Calculated properties

- missing O atom near the interface of amorphous HfO2 with amorphous InGa3Zn2O8, a-HfO2 side of interface 1, d = 0.2 Å: HSE06 (remark: one site in one model; shallow levels aren't counted; includes a wider rearrangement of the stack; a lower structure may be missing) stable charge state across the a-InGa3Zn2O8 band gap 2 e
- In-Ga-Zn oxide (amorphous, 2:3:1 metal atomic ratio), In atom (bonded to 5 O; to 6 O without the defect; 2.64 Å from the defect) at an O vacancy holding one H (charge +1; as H on metal; the missing O was bonded to 1 In, 2 Ga and 1 Zn; nearest metals Ga at 2.0 Å, Ga at 2.2 Å, Zn at 2.2 Å, In at 2.6 Å and Ga at 2.9 Å): LAK on r²SCAN geometries (remark: such values missed their lab check, which had only other elements; a learned potential made the glass; includes a lasting rearrangement of the glass) C_Q(¹¹⁵In) -164 MHz
- amorphous SiO2 of low density, one H2 molecule, at one cell's bottleneck, centred 3.24 Å from the nearest atom of the undisturbed glass, closest contact H to O 2.95 Å: rev-vdW-DF2 on r²SCAN+rVV10 geometries (remark: not checked against measurements; the glass is a bond-switching model; the top is approximate, as no saddle converged) bottleneck energy of the easiest permeation path through the glass, relative to the permeant in vacuum -0.07 eV, diffusion activation energy E_D (maximum along the most favourable pathway through the glass, measured from the most stable site) 0.05 eV
- amorphous InGaZnO4 quenched at 270 K/ps, O atom (bonded to 2 In, 1 Ga and 1 Zn; 2.66 Å from the defect) at an O vacancy holding two H (charge 0; as two H on metals; the missing O was bonded to 2 Ga and 1 Zn; nearest metals Zn at 1.8 Å, Ga at 2.0 Å, Ga at 2.2 Å, In at 3.6 Å and Zn at 3.7 Å): r²SCAN (remark: not checked against measurements; a learned potential made the glass; includes a lasting rearrangement of the glass; with the core hole its sign may differ) O 1s binding energy shift without final-state effects, relative to the O average in the defect-free film 0.28 eV, ΔE_B(O 1s, initial state) with respect to the same site in the defect-free cell -0.28 eV
- Si(100)-(2×1), with one H on each dimer atom, reaction Si-H* + SiHCl3 → Si-Cl* + SiH2Cl2 (ligand's swap with surface hydrogen), 1.18 nm² cell: transition-state theory on RPBE//r²SCAN+rVV10 (remark: not checked against measurements) log10 reaction rate (s⁻¹ per free site, from the gas, 1 Torr, 100 °C) -26.8, log10 reaction rate (s⁻¹ per free site, from the gas, 1 Torr, 200 °C) -20.8, log10 reaction rate (s⁻¹ per free site, from the gas, 1 Torr, 300 °C) -16.9, log10 reaction rate (s⁻¹ per free site, from the gas, 1 Torr, 400 °C) -14.1
- clean monoclinic HfO2(-111) surface, C atom (in C4H10N; bonded to N and 3 C) of reacted SiH2(NHtBu)2 (split into C4H12NSi (on Hf and O) and C4H10N (on Hf)), areal coverage of 0.76 per square nanometer: HSE06 ΔSCF on r²SCAN+rVV10 geometries (remark: not checked against measurements; other products may be lower) core-level C 1s binding-energy shift (relative to C bonded to N and 3 C in gaseous SiH2(NHtBu)2) -0.50 eV
- isolated neutral Sb–Hf diatomic system, different orbitals for different spins, lowest state found: scalar-relativistic r²SCAN difference between the numbers of majority- and minority-spin electrons at 0.4 Å 1, difference between the numbers of majority- and minority-spin electrons at 0.45 Å 1, difference between the numbers of majority- and minority-spin electrons at 0.5 Å 1, difference between the numbers of majority- and minority-spin electrons at 0.6 Å 1, difference between the numbers of majority- and minority-spin electrons at 0.7 Å 1, difference between the numbers of majority- and minority-spin electrons at 0.8 Å 1
- calcium disilicide in R-3m, rhombohedral, V_Ca-V_Si divacancy: RPBE (remark: not checked against measurements) E_b for Si vacancy and Ca vacancy (energy cost of separating the pair) -0.19 eV
- interstitial C at the L1_2 Al3Sc Σ5 (210)[001] symmetric tilt grain boundary, 0.89 at/nm² of solute: r²SCAN shortest C–Al interatomic distance 2.03 Å, shortest C–Sc interatomic distance 2.24 Å, extra boundary-normal displacement of the grains compared with the clean boundary (positive = expansion) 0.03 Å
- bare Ru(0001), C atom (bonded to 3 H and C; one of 2 alike) of intact adsorbed Ru(EtCp)2, coverage 0.99 per nm²: RPBE ΔSCF on r²SCAN+rVV10 geometries (remark: not checked against measurements; at best metastable, as a reacted form is lower) core-level C 1s binding-energy shift (relative to C bonded to 3 H and C in gaseous Ru(EtCp)2, after adding the adsorbate-free surface's work function) -0.37 eV
- 4H-carborundum, vacancy–H defect pair (V_C–H_i), 4H polytype, charge +1, Cs symmetry, atom: the defect's H, with 2 Si as neighbours: r²SCAN (remark: may depend on the cell's size and k-points) angle between two H–Si bonds at the central hydrogen atom 161 degrees
- the reaction ring-C5* → CCCCC* on Rh(111), ring-C5: a ring of bare carbon atoms: harmonic transition-state theory on RPBE//rev-vdW-DF2 log10 of the rate constant of the forward reaction in s⁻¹ at 200 °C 10.3, log10 of the rate constant of the forward reaction in s⁻¹ at 300 °C 10.8, log10 of the rate constant of the forward reaction in s⁻¹ at 400 °C 11.2, base-10 logarithm of the reverse reaction rate constant in s⁻¹ at 300 °C -5.0
- V_O with added N near the a-Al2O3/a-InGaZnO4 interface, a-InGaZnO4 side of interface 2, d = 1.6 Å: r²SCAN (remark: one site in one model; includes a wider rearrangement of the stack; a lower structure may be missing; an unsure charge correction; not checked against measurements) binding energy of N relative to a free N atom (positive if bound), Fermi level at the VBM of amorphous InGaZnO4 2.83 eV, nitrogen binding energy (positive when bound, relative to the free atom) for a midgap Fermi level in amorphous InGaZnO4 1.78 eV
- SiMe3(NHSiMe3) adsorbed on amorphous Si2N2O with 1.7 NH2, 3.4 OH and 3.4 NH per nm², molecular adsorbate, areal density 0.85 nm⁻²: r²SCAN+rVV10 (remark: one small patch, and a learned potential made the glass; the surface is metastable, as it has a lower form) N-H(surf)···N hydrogen bond length (shortest, H···N) 2.09 Å, largest change in Si-N bond length on adsorption 0.012 Å
- bare W(110), reaction Hf(NMe2)4 → C8H23HfN4* + H* (by C-H scission; Hf(NMe2)4 = tetrakis(dimethylamido)hafnium) at a full inhibitor layer of hexamethyldisilazane (bound by SiMe3(NHSiMe3) → Si2C6H18N* + ½ H2; 2.0 per nm²), 1.48 nm² cell, gas at 10 Pa: transition-state theory on optB88-vdW//r²SCAN+rVV10 (remark: not checked against measurements; an unconfirmed saddle; the inhibitors move aside, over an unknown barrier; with estimated vibrations) log10 of the rate constant from the adsorbed state in s⁻¹ at 250 °C -1.4
- P-doped silica glass (PSG, atomic P/Si = 1/8, Si32P4O74 supercell), reaction P=O + NH3 → P(NH2)-OH of one molecule with one P=O bond, representative site with d(P=O) = 1.46 Å, nearest-neighbour O at 1.46, 1.55, 1.57 and 1.58 Å from the attacked P, =O atom bound to 1 P: r²SCAN on r²SCAN+rVV10 geometries (remark: barely checked against measurements; the glass is a bond-switching model; other bonds change too; probably about 0.2 eV too low, to judge by coupled cluster on molecules; includes the molecule's move from another atom, where it may react more easily) activation energy relative to the molecule's lowest-energy state next to the bond 1.66 eV
- half-Heusler MgPtSb in F-43m, r2SCAN structure: LAK + Boltzmann transport with a constant mean free path (remark: the same calculation in r2SCAN missed its lab check) effective carrier density derived from the magnitude of the averaged Hall coefficient at 295 K 2.45 ×10²² cm⁻³, μ_H/λ at 295 K (mean free path λ in nm) 2.21 cm2/V·s
- orthorhombic dicobalt phosphide: RPBE//rev-vdW-DF2 (remark: not checked against measurements; a lower electronic state may exist) ΔG_f(200 °C) in the harmonic approximation, relative to solid Co and black P -0.463 eV atom⁻¹, ΔG_f(300 °C) in the harmonic approximation, relative to solid Co and black P -0.462 eV atom⁻¹, ΔG_f(400 °C) in the harmonic approximation, relative to solid Co and black P -0.460 eV atom⁻¹
- YIr4B4 in P42/n, r2SCAN structure: LAK specific Sharvin conductance, (001) plane 0.376 ×10¹⁵ S/m², specific Sharvin conductance, (100) plane 0.163 ×10¹⁵ S/m², specific Sharvin conductance, (110) plane 0.168 ×10¹⁵ S/m², specific Sharvin conductance, (101) plane 0.342 ×10¹⁵ S/m², specific Sharvin conductance, (111) plane 0.317 ×10¹⁵ S/m²
- the reaction CNH* → NH* + C* on Al-terminated γ-TiAl(110): r²SCAN+rVV10//rev-vdW-DF2 (remark: the same calculation in rev-vdW-DF2 missed its lab check; the slab's lower magnetic state isn't used) activation energy from the adsorbed reactant 0.66 eV
- fluorine interstitial (F_i) in a-In-Ga-Zn-O with In:Ga:Zn = 10:1:1, E_F − E_CBM = 0, Δμ = 0 with respect to ½F2: HISS (remark: a learned potential made the glass; not checked against measurements) formation energy spread (1σ) over sites at charge -1 0.36 eV
- electron-impact ion-pair formation from gas-phase TaCl4(NSi2H6) yielding TaCl4⁻ and rearranged NSi2H6⁺: ωB97M-V//ωB97X-D3(BJ) (remark: not checked against measurements; a ground state's spin is unsure) 0 K thermochemical limit for the reaction 7.64 eV
- near-interface C dangling bond backed by three Si, SiO2 on the polar faces of 4H-SiC, model 2, 4H-SiC(000-1) C-face/SiO2, interface no. 2, 0.9 Å on the semiconductor side: HSE06 (remark: one site in one model; shallow levels aren't counted) stable charge state in the p-type limit (E_F at the top of the 4H-SiC valence band) 0.00 e, q at E_F = E_CBM (4H-SiC) -1 e
- MoF6/monoclinic WO3(001) adsorption system, bare surface, molecular adsorbate, areal density 0.92 nm⁻²: HSE06-D3//r²SCAN+rVV10 (remark: not checked against measurements) adsorption energy, defined as E(adsorbate/surface) − E(surface) − E(free adsorbate) -0.68 eV
- Sc/Sb co-substituted rutile TiO2 (2 Sc and 2 Sb per 8 f.u., each replacing one Ti), lowest-energy configuration found, relaxed to zero stress, space group C2/m: r²SCAN+rVV10 (remark: not checked against measurements) proportion of the valence band edge derived from oxygen states 0.99, Ti character of the CBM 0.56, O character of the CBM 0.19, Sb character of the CBM 0.17, Sc character of the CBM 0.08
- LiF (bulk) in Fm-3m, etch reaction LiF(s) + Hhfac(g) → Li(hfac)(g) + HF(g): r²SCAN+rVV10 overall energy of reaction per atom etched 1.91 eV
- N_O substitutional defect in the TiN(001)/m-HfO2(010)/TiN(001) heterostructure with 3.7 O/nm² in excess, interface 1, 2.1 Å from the electrode's outermost plane, site bonded to 2 Hf and 1 Ti, 9.4×10¹³ /cm²: PBEsol (remark: one site in one model; not checked against measurements) formation energy at the metal gate Fermi level, chemical potentials from N2 and O2 molecules 3.36 eV
- an isolated pair of neutral Zn and Pd atoms, lowest electronic state found, head-on collision, by centre-of-mass energy: scalar-relativistic MP2 (remark: not checked against measurements) apsis of the collision at 1000 eV 0.615 Å
- aqueous-phase silicon–nitrogen bond hydrolysis assisted by HF in silicon nitride modeled as the SiF3-N(SiH3)2 cluster, plus 3 explicit H2O, etchant conc. 1 M, proceeding associatively: ωB97M-V/SMD//B3LYP-D4 (remark: this method missed its lab check; a structure keeps a stray imaginary mode; ωB97M-V's Si-N barriers are far below those from measured etch rates) ΔG‡ at 25 °C (maximum rise in G from the reactants or any prior minimum) 71.0 kJ mol⁻¹, log₁₀(k_TST/s⁻¹) per bond (25 °C, [etchant] = 1 M) 0.4, log_10 of the second-order transition-state theory rate constant per bond in M⁻¹ s⁻¹ (25 °C, dilute limit) 6.0
- gas-phase reaction Pb(OiPr)4 → PbH(OiPr)3 + Me2CO: ωB97M(2)//PBE0-D3(BJ) (remark: not checked against measurements) H_TS − H_reactants at 298 K, single step 176.9 kJ mol⁻¹
- wurtzite GaN in P63mc, vacancy of Ga next to a vacancy of N, net spin 1 μB at charge +3 and 2 μB at charge +2: r²SCAN (remark: the spin is unsure; may be a broken-symmetry spin state; one charge would lose its carrier to a band) ΔQ (+3/+2) 1.40 amu^½ Å, largest atom displacement on changing charge state, +3/+2 0.12 Å
- wurtzite AlN with 6.25% B on the cation sublattice, fully relaxed Al45B3N48 supercell, one special quasi-random structure: r²SCAN+rVV10 (remark: not checked against measurements) unit-cell edge length a 3.071 Å, lattice parameter c 4.924 Å